Computed values

Ag1 Te2 Y1 (P-421m); r2SCAN+rVV10; mean atomic volume 29.4 Å3/atom
Be1 O6 P2 (P21/c); r²SCAN; calculated Eg 6.98 eV
HgBO2 (Cmce); r2SCAN+rVV10; calculated Eg 2.57 eV
Al1 C2 Li1 N4 (Pnnm); PBEsol; calculated Eg 3.08 eV